DFT results

Na4 Sc3 Se8 V1 in R-3m, rhombohedral was studied in r2SCAN shifted to the HSE06 gap, where its refractive index perpendicular to the c axis at 589 nm equals 2.77 and its RI at 589 nm (along c) equals 2.49.

C10H4Br4N2 in P-1 was studied in r2SCAN+rVV10, where its shortest C–H distance equals 1.08 Å, its shortest C–N distance equals 1.31 Å, its first-neighbor distance r(C–C) equals 1.38 Å and its shortest C–Br distance equals 1.89 Å.

Within r2SCAN, Sr2AgZn3 in Fmmm is found to have a DOS at EF of 0.64 per eV per atom.

Co2 Fe1 V2 in Cmc2_1, orthorhombic was studied in r2SCAN, where its average Bader volume of V equals 10.0 Å3, its average Bader volume of Fe equals 13.1 Å3 and its average Bader volume of Co equals 13.0 Å3.

C9H6N6 in P-1, triclinic was studied in r2SCAN+rVV10, where its single-crystal elastic constant C24 equals 1.1 GPa, its single-crystal elastic constant C25 equals 1.7 GPa, its single-crystal elastic constant C26 equals 6.7 GPa, its single-crystal elastic constant C34 equals -1.6 GPa, its single-crystal elastic constant C35 equals -3.2 GPa and its single-crystal elastic constant C36 equals 2.0 GPa.

Within r2SCAN, Ga1 In4 Mg1 in Pmmm, orthorhombic is found to have an average Bader volume of Mg of 8.1 Å3, an average Bader volume of In of 28.8 Å3 and an average Bader volume of Ga of 20.4 Å3.

The 121Sb Mössbauer parameters of In1 Ni4 Sb12 in Im-3, cubic was studied in r2SCAN, where its Sb Mössbauer isomer shift with respect to InSb equals -1.83 mm/s, its quadrupole coupling eQV_zz at the Sb site equals 4.51 mm/s, its Vzz(Sb) equals -10.3 ×10²¹ V/m² and its ηQ(Sb) equals 0.72.

La12Co5Bi in Immm was studied in r2SCAN, where its formation energy from the elements equals -0.15 eV/atom.